Simulation summary

[DFT-PBEsol] SrGeP2O8 [C2/m], Si substituting for P, 1 in 8: net spin magnetization integrated over the cell = 0.960 μ_B, maximum spin magnetic moment on a single atom = 0.265 μ_B
[HLE16] NaFeSe2O8 [C2/m], H substituting for O (site 3 of 3), 1 in 24: net spin magnetization integrated over the cell = 14 μ_B, maximum spin magnetic moment on a single atom = 3.958 μ_B